Computed values

LaWRe [Imma, orthorhombic] / r²SCAN / volume per atom 20.5 Å^3/atom
NbW [Cmmm] / r²SCAN / volume per atom 16.9 Å^3/atom
BaSrMg4 [P63mc] / GGA-PBE / crystal density 2.73 g/cm3 / energy relative to competing phases 2 meV/atom / E_coh 1.68 eV per atom / DOS at the Fermi level 0.83 per eV per atom
Al2GeSiS2 [P21/m, monoclinic] / HSE / calculated band gap 1.16 eV